Q: What does r2SCAN+rVV10 give for Ag2BaSiTe2Se2 (space group C2, #5)?
A: The electron density of states mass is 0.41 m_e, the effective density of conduction states at 300 K is 6.6e+18 per cm³, the distance to the next conduction band is 1.51 eV, the hole mass is 0.32 m_e, the hole density of states mass is 0.32 m_e and the effective density of valence states at 300 K is 4.5e+18 per cm³.

Q: What does DFT-r2SCAN give for RhGaCa2O5 (space group Cmc2_1, #36)?
A: The electron density of states mass is 1.9 m_e, the effective density of conduction states at 300 K is 6.5e+19 per cm³, the distance to the next conduction band is 0.06 eV, the hole mass is 5.9 m_e, the hole density of states mass is 6.6 m_e and the effective density of valence states at 300 K is 4.2e+20 per cm³.

Task: estimate the DFT-r2SCAN result for NiLa3GeS7 (space group P1, #1).
Answer: electron density of states mass 6.6 m_e, effective density of conduction states at 300 K 4.3e+20 per cm³, distance to the next conduction band of its spin 0.34 eV, hole mass 27 m_e, hole density of states mass 9.5 m_e and effective density of valence states at 300 K 7.4e+20 per cm³

Task: estimate the DFT-r2SCAN result for Rb2GdDyO4 (space group P-3m1).
Answer: electron density of states mass 1.5 m_e, effective density of conduction states at 300 K 4.6e+19 per cm³, distance to the next conduction band of its spin 0.06 eV, hole mass 4.1 m_e, hole density of states mass 6.9 m_e and effective density of valence states at 300 K 4.6e+20 per cm³

Task: estimate the DFT-r2SCAN result for NpTl2Li2S4 (space group C2/m, #12).
Answer: electron density of states mass 5.3 m_e, effective density of conduction states at 300 K 3e+20 per cm³, distance to the next conduction band of its spin 0.03 eV, distance to the conduction bottom of the other spin 0.81 eV, hole mass 3.6 m_e and hole density of states mass 5.3 m_e

Q: What does r2SCAN+rVV10 give for InNaGeTe4 (space group I-4, #82)?
A: The electron density of states mass is 0.39 m_e, the effective density of conduction states at 300 K is 6.2e+18 per cm³, the distance to the next conduction band is 1.05 eV, the hole mass is 1.2 m_e, the hole density of states mass is 5.9 m_e and the effective density of valence states at 300 K is 3.6e+20 per cm³.

Q: What does r2SCAN+U give for FeMnNa2O4 (space group P2/m, #10)?
A: The electron density of states mass is 1.9 m_e, the effective density of conduction states at 300 K is 6.5e+19 per cm³, the distance to the next conduction band of its spin is 0.38 eV, the hole mass is 1.5 m_e, the hole density of states mass is 2.7 m_e and the effective density of valence states at 300 K is 1.1e+20 per cm³.

Task: estimate the r2SCAN+rVV10 result for CuKRb4Sb2 (space group R-3m, #166).
Answer: electron density of states mass 0.22 m_e, effective density of conduction states at 300 K 2.5e+18 per cm³, distance to the next conduction band 1.24 eV, hole mass 2.6 m_e, hole density of states mass 6.6 m_e and effective density of valence states at 300 K 4.3e+20 per cm³